Compound & Space group & Case & Method & Remark & Result \\
\hline
cubic Fr$_2$SiCl$_6$ & No. 225 & Se-on-Cl substitution (SeCl), 1 in 24 & r2SCAN+D3(BJ) & - & total spin moment per cell 1 Bohr magnetons; maximum site-projected spin moment 0.514 Bohr magnetons \\
In5AlP3As3 & P1 & neutral P interstitial, 24-atom cell & PBEsol+D3 & doubtful & total spin moment per cell 0.330 Bohr magnetons; maximum site-projected spin moment 0.044 Bohr magnetons \\
orthorhombic Sr$_2$OTe & No. 63 & Br-on-Te substitution (BrTe), 1 in 8 & HSE & doubtful & total spin moment per cell 0.000 Bohr magnetons; maximum site-projected spin moment 0.000 Bohr magnetons \\
rhombohedral Al$_7$P$_4$As$_2$Sb & No. 160 & neutral P vacancy (VP) (site 3 of 4), 56-atom cell & r2SCAN+D4 & doubtful & total spin moment per cell 0.333 Bohr magnetons; maximum site-projected spin moment 0.032 Bohr magnetons \\
zinc-blende MgTe & - & Na-on-Mg substitution (NaMg), 1 in 16 & mBJ & doubtful & total spin moment per cell 1 Bohr magnetons \\
kyanite (Al$_2$SiO$_5$) & No. 2 & Mg-on-Al substitution (MgAl) (site 2 of 4), 1 in 8 & GGA-PBEsol & doubtful & total spin moment per cell 0.445 Bohr magnetons; maximum site-projected spin moment 0.050 Bohr magnetons \\
Ti2VO5 & C2/c & Hf substituting for Ti, 1 in 8 & r2SCAN+rVV10 & - & total spin moment per cell 12 Bohr magnetons; maximum site-projected spin moment 2.012 Bohr magnetons \\
trigonal Hf$_2$SnS$_2$Se$_4$ & No. 156 & As-on-Se substitution (AsSe) (site 2 of 4), 1 in 16 & r2SCAN+D3(BJ) & doubtful: the moment doesn't fit the electron count, so bands are partly filled on this k-mesh & total spin moment per cell 0.556 Bohr magnetons; maximum site-projected spin moment 0.140 Bohr magnetons \\
scheelite-type LuVO$_4$ & - & Dy-on-Lu substitution (Dy$_{\mathrm{Lu}}$), 12.5% Dy & r²SCAN & - & total spin moment per cell 5 Bohr magnetons; maximum site-projected spin moment 4.856 Bohr magnetons \\
tetragonal Li$_2$CuAsS$_4$ & No. 121 & Sb-on-S substitution (SbS), 1 in 20 & LDA+U & - & total spin moment per cell 1 Bohr magnetons; maximum site-projected spin moment 0.549 Bohr magnetons \\
triclinic CuGaCl$_2$I$_2$ & No. 1 & neutral Cu vacancy (VCu), 36-atom cell & r²SCAN & doubtful & total spin moment per cell 1 Bohr magnetons \\
ZnIrF6 & R-3 & Sb substituting for Ir, 1 in 4 & SOGGA & - & total spin moment per cell 2 Bohr magnetons; maximum site-projected spin moment 0.476 Bohr magnetons \\
tetragonal BaSr$_2$AlO$_4$F & No. 140 & Ge-on-Al substitution (GeAl), 1 in 4 & r2SCAN+D3(BJ)-ATM & - & total spin moment per cell 1 Bohr magnetons; maximum site-projected spin moment 0.152 Bohr magnetons \\
orthorhombic NaAuO$_2$ & No. 63 & Mg-on-Au substitution (MgAu), 1 in 8 & HLE16 & - & total spin moment per cell 1.003 Bohr magnetons; maximum site-projected spin moment 0.151 Bohr magnetons \\
hexagonal Tl$_3$OAt & No. 194 & neutral At vacancy (VAt), 30-atom cell & r2SCAN+D3(BJ)-ATM & doubtful & total spin moment per cell 0.000 Bohr magnetons; maximum site-projected spin moment 0.000 Bohr magnetons \\
rhombohedral V$_3$CoGaSe$_8$ & No. 160 & As-on-Se substitution (As$_{\mathrm{Se}}$) (next to 1 Ga and 3 V), 1 in 16 & MS-PBEl & - & total spin moment per cell 9.001 Bohr magnetons; maximum site-projected spin moment 1.419 Bohr magnetons \\
orthorhombic Ni$_5$Si & No. 65 & neutral Ni vacancy (VNi) (site 3 of 3), 36-atom cell & GGA-PBEsol & doubtful & total spin moment per cell 3.277 Bohr magnetons \\
MgCd2S3 & Cm & neutral Cd vacancy (site 4 of 4), 36-atom cell & GGA-PBEsol & doubtful: the moment doesn't fit the electron count, so bands are partly filled on this k-mesh & total spin moment per cell 1.266 Bohr magnetons; maximum site-projected spin moment 0.186 Bohr magnetons \\
rhombohedral MgSc$_2$GeO$_6$ & No. 146 & Sb-on-Ge substitution (SbGe), 14.3% Sb & GAM & - & total spin moment per cell 0.999 Bohr magnetons; maximum site-projected spin moment 0.253 Bohr magnetons \\
RbZn2BO3Cl2 & R32 & Hg substituting for B, 1 in 4 & r²SCAN & - & total spin moment per cell 1 Bohr magnetons; maximum site-projected spin moment 0.510 Bohr magnetons \\
cubic Sr$_2$ZrMnO$_6$ & No. 225 & N-on-O substitution (NO), 1 in 24 & r2SCAN+rVV10 & not the ground state & total spin moment per cell 11 Bohr magnetons; maximum site-projected spin moment 2.584 Bohr magnetons \\
monoclinic Sr$_2$CaMoO$_6$ & No. 14 & Lu-on-Sr substitution (LuSr), 1 in 8 & WC & doubtful & total spin moment per cell 0.184 Bohr magnetons; maximum site-projected spin moment 0.055 Bohr magnetons \\
Ga8Se5S3 & P3m1 & Si substituting for Ga (site 3 of 8), 4.17% Si & r²SCAN & doubtful & total spin moment per cell 0.001 Bohr magnetons; maximum site-projected spin moment 0.000 Bohr magnetons \\
triclinic Cu$_4$NiSi$_2$S$_7$ & No. 1 & Ga-on-Si substitution (GaSi), 1 in 4 & HSEsol & - & total spin moment per cell 3.221 Bohr magnetons; maximum site-projected spin moment 1.405 Bohr magnetons \\